With PBEsol, we obtain for strontium titanium trioxide (Pm-3m) (cubic perovskite, (110)[1-10] shear, remaining stress components relaxed) (remark: in r2SCAN the structure is unstable, or nearly so, even before it's strained) a shear component of the Cauchy stress at an imposed shear strain of 1.4% of 1.71 GPa, a shear component of the Cauchy stress at an imposed shear strain of 3.5% of 4.25 GPa, a shear component of the Cauchy stress at an imposed shear strain of 7% of 8.35 GPa, a shear component of the Cauchy stress at an imposed shear strain of 10.5% of 12.1 GPa, a shear component of the Cauchy stress at an imposed shear strain of 14% of 15.5 GPa and a shear component of the Cauchy stress at an imposed shear strain of 17.5% of 18.2 GPa.
Calculations on an N atom (bonded to 1 Si at 1.75 Å and 3 Ga at 1.93 to 2.02 Å; 0.8 Å into the Al0.25Ga0.75N from the interface at the N face (000-1) of Al0.25Ga0.75N) in a stack of slab of Al0.25Ga0.75N with Si3N4-covered polar faces with HSE06 (remark: one small model of the interface) yield a q_N (IAO, ground state) of -0.90 e.